PBEsol ΔSCF on r2SCAN geometries gives a Hf atom (bonded to 4 O at 1.94 to 2.16 Å and 1 N at 2.02 Å; 2.0 Å from the defect's centre; 2.9 Å into the monoclinic HfO2(001) from the electrode's outer plane) at an O vacancy (2.0 Å into the monoclinic HfO2(001) from the electrode's outer plane) in a stack of (001)-oriented monoclinic HfO₂ between (001)-oriented TaN electrodes (remark: atoms' shifts narrowly missed their lab check; one small model of the interface; the stack has a lower, rebuilt form; atoms move off their sites; a final state screened by an electron from the metal, up to 1 eV under the poorly screened one; the oxide's binding energies are probably too high) a Hf 4f binding energy relative to gas-phase HfF₄ (solid referenced to the Fermi level, gas to the vacuum level) of -8.92 eV.
r2SCAN ΔSCF predicts that a Hf atom (bonded to 4 O at 2.00 to 2.17 Å, 1 H at 2.24 Å and 1 Ti at 2.96 Å; bonded to the added H; 2.8 Å into the orthorhombic Hf0.5Zr0.5O2 from the electrode's outer plane that the polarization points away from) at interstitial H (1.8 Å into the orthorhombic Hf0.5Zr0.5O2 from the electrode's outer plane that the polarization points away from) in a stack of orthorhombic Hf0.5Zr0.5O2 between TiN(111) electrodes (remark: atoms' shifts narrowly missed their lab check; one small model of the interface; the stack's own moments are left out; a final state screened by an electron from the metal, up to 1 eV under the poorly screened one; the oxide's binding energies are probably too high) has a Hf 4f binding energy relative to gas-phase HfF₄ (solid referenced to the Fermi level, gas to the vacuum level) of -8.95 eV.